First-principles data

1. NbCsP2O8 (C2/m), S atom occupying an O lattice site (site 3 of 3), 1 of 24 replaced: HSE06 calculated max. energy gap near E_F 3.255 eV, calculated highest occupied to lowest unoccupied eigenvalue gap 3.255 eV
2. spinel Ga2ZnO4 (Fd-3m), Nb atom occupying a Zn lattice site, 1 of 4 replaced: DD-RSH-CAM (remark: doubtful: the moment doesn't fit the electron count, so bands are partly filled on this k-mesh) calculated max. energy gap near E_F 3.301 eV, calculated highest occupied to lowest unoccupied eigenvalue gap 0.000 eV, total spin magnetic moment of the cell 2.25 μ_B, highest spin moment of any atom 1.658 μ_B
3. ReGaSi (P4/nmm), Al substituting for Ga, 1 in 16: HSE12 calculated max. energy gap near E_F 0.926 eV, calculated highest occupied to lowest unoccupied eigenvalue gap 0.926 eV
4. Sr2Zn2Sb2O (P63/mmc), In substituting for Zn, 1 in 12: HSE06 calculated max. energy gap near E_F 0.954 eV, calculated highest occupied to lowest unoccupied eigenvalue gap 0.000 eV
5. KB3S5 (P1), Al atom occupying a B lattice site (site 2 of 3), 1 of 12 replaced: M06-SX calculated max. energy gap near E_F 3.804 eV, calculated highest occupied to lowest unoccupied eigenvalue gap 3.804 eV
6. magnesium tin zinc oxide Mg2SnZnO4 (Pm): HSE06 calculated max. energy gap near E_F 2.129 eV, calculated highest occupied to lowest unoccupied eigenvalue gap 2.129 eV
7. sodium manganese chloride Na2Mn3Cl8 (R-3m), I atom occupying a Cl lattice site (3-fold site), 1 of 16 replaced: HSE06 calculated max. energy gap near E_F 4.333 eV, calculated highest occupied to lowest unoccupied eigenvalue gap 4.333 eV, total spin magnetic moment of the cell 30 μ_B, highest spin moment of any atom 4.584 μ_B
8. β-GaSe (P63/mmc): LDA calculated max. energy gap near E_F 0.789 eV, calculated highest occupied to lowest unoccupied eigenvalue gap 0.789 eV; vs expt.: band gap 2.09 eV (hexagonal)
9. beryllium mercury telluride BeHg6Te7 (R3), Zn atom occupying a Hg lattice site (site 1 of 2), 1 of 12 replaced: HSE06 calculated max. energy gap near E_F 0.552 eV, calculated highest occupied to lowest unoccupied eigenvalue gap 0.552 eV
10. InGa4P4As (Cm): HSE06 calculated max. energy gap near E_F 2.085 eV, calculated highest occupied to lowest unoccupied eigenvalue gap 2.085 eV
11. ordered InP0.75As0.25 (P3m1): HSE06 calculated max. energy gap near E_F 1.031 eV, calculated highest occupied to lowest unoccupied eigenvalue gap 1.031 eV
12. ScGe2TaO8 (I-4), neutral Ta-on-Ge antisite defect (site 1 of 2), cell size N_atoms = 24: DD-r2SCANH calculated max. energy gap near E_F 3.740 eV, calculated highest occupied to lowest unoccupied eigenvalue gap 1.917 eV, total spin magnetic moment of the cell 1 μ_B, highest spin moment of any atom 0.526 μ_B